Calculated properties

crystal	method	work of separation [J/m²]	shortest distance across [Å]	contact potential [eV]
Sn (110) deposited on Ru (10-10), lattice match 3	r2SCAN+rVV10	3.42	2.61	-0.352